{"formula": "monoclinic HfO2", "sg": "P21/c", "case": "interstitial Hf, charge +1, spin 1/2, about C1 symmetry, nucleus: Hf with 7 O at 2.04 to 2.25 Å, 5.26 Å from the atom with the most spin", "xc": "HSE06", "remark": "hardly checked against measurements for such a metal; the orbital term is left out, and may be large; the isotropic part lacks core polarization", "principal component of A(¹⁷⁷Hf) with the smallest absolute value [MHz]": 12.7, "hafnium-177 hyperfine interaction tensor eigenvalue with the middle absolute value [MHz]": 12.9, "¹⁷⁷Hf principal hyperfine coupling constant (largest in magnitude) [MHz]": 14.2}